First-principles data

| Compound | Theory | Remark | Result |
|---|---|---|---|
| melt-quenched amorphous Hf23.8Al8.3Mg4O64 | r²SCAN+rVV10 | a learned potential made the glass | harmonic vibrational heat capacity per unit mass at 500 K 0.393 J g⁻¹ K⁻¹; harmonic vibrational heat capacity per unit mass at 600 K 0.407 J g⁻¹ K⁻¹ |
| melt-quenched amorphous germanium-antimony-selenium (42 at.% Ge, 23 at.% Sb and 35 at.% Se) | r²SCAN+rVV10 | a learned potential made the glass | harmonic vibrational heat capacity per unit mass at 500 K 0.285 J g⁻¹ K⁻¹; harmonic vibrational heat capacity per unit mass at 600 K 0.286 J g⁻¹ K⁻¹ |
| a-Ni4Si | DFT (r2SCAN) | a learned potential made the glass; some cells are partly ordered | harmonic vibrational heat capacity per unit mass at 100 K 0.238 J g⁻¹ K⁻¹; harmonic vibrational heat capacity per unit mass at 150 K 0.329 J g⁻¹ K⁻¹; harmonic vibrational heat capacity per unit mass at 200 K 0.380 J g⁻¹ K⁻¹; harmonic vibrational heat capacity per unit mass at 250 K 0.409 J g⁻¹ K⁻¹; harmonic vibrational heat capacity per unit mass at 300 K 0.427 J g⁻¹ K⁻¹; harmonic vibrational heat capacity per unit mass at 400 K 0.447 J g⁻¹ K⁻¹ |
| melt-quenched amorphous germanium-antimony-tellurium-selenium (17 at.% Ge, 27 at.% Sb, 50 at.% Te and 6 at.% Se) | r²SCAN+rVV10 | a learned potential made the glass | harmonic vibrational heat capacity per unit mass at 500 K 0.217 J g⁻¹ K⁻¹; harmonic vibrational heat capacity per unit mass at 600 K 0.218 J g⁻¹ K⁻¹ |
| melt-quenched amorphous In18.3Zn13Ge9.4O59.3 | r²SCAN+rVV10 | a learned potential made the glass | harmonic vibrational heat capacity per unit mass at 500 K 0.489 J g⁻¹ K⁻¹; harmonic vibrational heat capacity per unit mass at 600 K 0.504 J g⁻¹ K⁻¹ |
| melt-quenched amorphous SiB0.667 (2.215 g/cm3) | r²SCAN+rVV10 | a learned potential made the glass | harmonic vibrational heat capacity per unit mass at 100 K 0.284 J g⁻¹ K⁻¹; harmonic vibrational heat capacity per unit mass at 150 K 0.478 J g⁻¹ K⁻¹; harmonic vibrational heat capacity per unit mass at 200 K 0.632 J g⁻¹ K⁻¹; harmonic vibrational heat capacity per unit mass at 250 K 0.749 J g⁻¹ K⁻¹; harmonic vibrational heat capacity per unit mass at 300 K 0.837 J g⁻¹ K⁻¹; harmonic vibrational heat capacity per unit mass at 400 K 0.953 J g⁻¹ K⁻¹ |
| amorphous As17Te64Se19 | r²SCAN+rVV10 | a learned potential made the glass | harmonic vibrational heat capacity per unit mass at 100 K 0.184 J g⁻¹ K⁻¹; harmonic vibrational heat capacity per unit mass at 150 K 0.205 J g⁻¹ K⁻¹; harmonic vibrational heat capacity per unit mass at 200 K 0.214 J g⁻¹ K⁻¹; harmonic vibrational heat capacity per unit mass at 250 K 0.219 J g⁻¹ K⁻¹; harmonic vibrational heat capacity per unit mass at 300 K 0.222 J g⁻¹ K⁻¹; harmonic vibrational heat capacity per unit mass at 400 K 0.224 J g⁻¹ K⁻¹ |
| melt-quenched amorphous iron-boron-phosphorus (56 at.% Fe, 20 at.% B and 24 at.% P) | DFT (r2SCAN) | a learned potential made the glass | harmonic vibrational heat capacity per unit mass at 100 K 0.236 J g⁻¹ K⁻¹; harmonic vibrational heat capacity per unit mass at 150 K 0.350 J g⁻¹ K⁻¹; harmonic vibrational heat capacity per unit mass at 200 K 0.425 J g⁻¹ K⁻¹; harmonic vibrational heat capacity per unit mass at 250 K 0.474 J g⁻¹ K⁻¹; harmonic vibrational heat capacity per unit mass at 300 K 0.507 J g⁻¹ K⁻¹; harmonic vibrational heat capacity per unit mass at 400 K 0.546 J g⁻¹ K⁻¹ |